compound & space group & system & functional & remark & theoretical band gap [eV] \\
\hline
Ge3Si2C & P3m1 & +0.8% biaxial strain in the (11-20) plane & r2SCAN+SOC & - & 0.00 \\
In₄Te₃N & Pm3̄m, no. 221 & - & DFT-PBEsol & - & 0.00 \\
Al₂Ga₂PAs₃ & Amm2, no. 38 & on the lattice of Ga2Al2PSb3 & DFT-PBEsol & doubtful: the gap is so narrow that the bands may be crossed or inverted & 0.07 \\
hafnium silicide Hf₂Si & I4/mcm, no. 140 & -1.2% biaxial strain in the (001) plane & DFT-r2SCAN & - & 0.00 \\